Computed values

With rev-vdW-DF2, we obtain for Cu3/H-Si(111), with one H on every top Si atom (putative global minimum, unreacted with the surface) (remark: the same calculation in r2SCAN+rVV10 missed its lab check; an atom lies within the surface; includes the cost of raising sunken adatoms to the surface; rests on an intact structure that is metastable against reacting with the surface) an E<sub>b</sub>/n relative to isolated adatoms (positive = attractive) of 0.29 eV and an E_(N−1) + E<sub>1</sub> − E<sub>N</sub> (adsorbed clusters and isolated adatom) of 0.63 eV.